{"compound": "Ti at the coincidence boundary between Rh (111) and TiN (001)", "system": "1.00 nm² of interface per solute atom, surface cell ratio 16:11, relative rotation 4.3°, residual TiN strain 2.4% / -0.8%", "method": "PBEsol", "remark": "not checked against measurements; an idealized interface, with no sites tried inside the TiN", "segregation energy from a substitutional site in bulk Rh (negative if bound) (most stable site) [eV]": -0.17}
{"compound": "Ni at the Σ3 (112)[1-10] symmetric tilt grain boundary in fcc Rh", "system": "most stable interstitial site, one solute atom per 0.71 nm²", "method": "r²SCAN", "remark": "this method missed its lab check", "segregation energy from a substitutional site in bulk Rh (negative if bound) [eV]": 1.38}